Calculated properties

Within PBE0, the F-Nb pair (F(i)–Nb(Zr)) in baddeleyite (zirconium dioxide) (remark: Nb_Zr–F_i can rearrange into a lower defect) is found to have a (0/+) level relative to the valence band maximum of 1.38 eV, a (−/0) level relative to the valence band maximum of 4.34 eV and a (2−/−) level relative to the valence band maximum of 4.93 eV. Within PBE0, Ge on La's site next to Ge on La's site in hexagonal La2O3 in P-3m1 (remark: some electrons of Ge_La–Ge_La(-4) may be the host's own; Ge_La–Ge_La(-4) may not be converged; the host may rearrange around Ge_La–Ge_La(-4)) is found to have a (4−/2−) level relative to the valence band maximum of 5.09 eV. Substitutional Li on the Be site (Li(Be)) in ZnBeSi2N4 in I-4 was studied in r²SCAN with HSE06 band edges (remark: further charges may be stable), where its (−/0) level relative to the valence band maximum equals 0.94 eV and its (−/0) level's depth below the conduction band minimum equals 3.84 eV. Within DD-RSH-CAM, substitutional As on the Si site (As(Si)) in BaSiF6 (barium fluorosilicate) in R-3m is found to have a (−/+) level relative to the valence band maximum of 8.71 eV, a (−/+) level's depth below the conduction band minimum of 5.76 eV, a (2−/−) level relative to the valence band maximum of 11.42 eV, a (2−/−) level's depth below the conduction band minimum of 3.04 eV, a (3−/2−) level relative to the valence band maximum of 11.51 eV and a (3−/2−) level's depth below the conduction band minimum of 2.96 eV. Within r²SCAN+rVV10 with HSE06 band edges, Se vacancy in Cd4Te3Se in P-43m (remark: further charges may be stable) is found to have a (0/2+) level relative to the valence band maximum of 0.88 eV and a (0/2+) level's depth below the conduction band minimum of 0.56 eV. A F self-interstitial (F(i)) in Li2HfF6 (lithium hexafluorohafnate) in P-31m was studied in HSE06, where its (0/+) level relative to the valence band maximum equals 1.40 eV, its (0/+) level's depth below the conduction band minimum equals 8.50 eV, its (−/0) level relative to the valence band maximum equals 2.66 eV and its (−/0) level's depth below the conduction band minimum equals 7.24 eV. Within r²SCAN with HSE06 band edges, substitutional Cl on the O site (Cl(O)) in two-layer pseudowollastonite (calcium metasilicate) (site 8f at 0.23 0.4 0.39) is found to have a (−/+) level relative to the valence band maximum of 4.65 eV and a (−/+) level's depth below the conduction band minimum of 1.89 eV. A vacant Ag site (Va(Ag)) in delafossite silver aluminum oxide in R-3m was studied in r²SCAN with HSE06 band edges, where its (−/0) level relative to the valence band maximum equals 0.15 eV and its (−/0) level's depth below the conduction band minimum equals 2.65 eV. Within r²SCAN+rVV10 with HSE06 band edges, substitutional F on the O site (F(O)) in Pb2O3 (lead sesquioxide) in R-3 (remark: further charges may be stable) is found to have a (−/+) level relative to the valence band maximum of 1.62 eV and a (−/+) level's depth below the conduction band minimum of 0.66 eV. Within DD-RSH-CAM, substitutional Mg on the Lu site (Mg(Lu)) in Na2LuMoO4(PO4) in Ibca (remark: further charges may be stable) is found to have a (−/0) level relative to the valence band maximum of 3.02 eV and a (−/0) level's depth below the conduction band minimum of 5.17 eV. Within HSE06, the Be-Sc pair (Be(i)–Sc(Ga)) in wurtzite gallium(III) nitride (remark: at or just beyond a band edge in HSE06) is found to have a (+/2+) level relative to the valence band maximum of 3.30 eV and a (+/2+) level's depth below the conduction band minimum of -0.10 eV. Within HSE06, interstitial H (H(i)) in Cd3BeTe4 in P-43m is found to have a (−/+) level relative to the valence band maximum of 1.01 eV and a (−/+) level's depth below the conduction band minimum of 1.08 eV. Within HSE06, substitutional Mn on the In site (Mn(In)) in YInO3 (yttrium indium oxide) in P63cm (remark: further charges may be stable) is found to have a (+/2+) level relative to the valence band maximum of 0.29 eV, a (+/2+) level's depth below the conduction band minimum of 3.30 eV, a (0/+) level relative to the valence band maximum of 0.75 eV, a (0/+) level's depth below the conduction band minimum of 2.84 eV, a (−/0) level relative to the valence band maximum of 3.00 eV and a (−/0) level's depth below the conduction band minimum of 0.59 eV. Within HSE06, Al on Ge's site in CdGeN2 in Pna21 (remark: further charges may be stable) is found to have a (−/0) level relative to the valence band maximum of 0.53 eV and a (−/0) level's depth below the conduction band minimum of 1.73 eV. A vacancy of In next to a vacancy of O in bixbyite In2O3 in Ia-3 was studied in r²SCAN (remark: the host may rearrange around v_In–v_O(+3); the host may rearrange around v_In–v_O(+2)), where its (2+/3+) level relative to the valence band maximum equals -0.31 eV. Within r²SCAN with HSE06 band edges, O vacancy in M'-YTaO4 in P2/c (site 4g at 0.27 0.44 0.99) is found to have a (2−/−) level relative to the valence band maximum of 5.29 eV and a (2−/−) level's depth below the conduction band minimum of 0.39 eV.